Task: estimate the r2SCAN+rVV10 shifted to the HSE06 gap result for CuK2Rb3As2 (R-3m).
Answer: refractive index at 589 nm (E ⊥ c) 2.69 and c-axis refractive index at 589 nm 3.24

Q: What does r2SCAN shifted to the HSE06 gap give for Ca10(AsO4)6(CO3) (P1)?
A: The principal refractive index at 589 nm (22° from b) is 1.73, the principal refractive index at 589 nm (22° from a) is 1.74 and the index of refraction at 589 nm for light polarized 47° from the c-axis is 1.74.

Task: estimate the r2SCAN+U shifted to the HSE06 gap result for NaLiFePO4F (Pnma).
Answer: refractive index at 589 nm for light polarized along a 1.63, b-axis refractive index at 589 nm 1.62 and c-axis refractive index at 589 nm 1.63

Task: estimate the r2SCAN+rVV10 shifted to the HSE06 gap result for GdNa2KI6 (C2).
Answer: refractive index along c* at a wavelength of 589 nm 1.82, refractive index at 589 nm for light polarized along a 1.84 and b-axis refractive index at 589 nm 1.84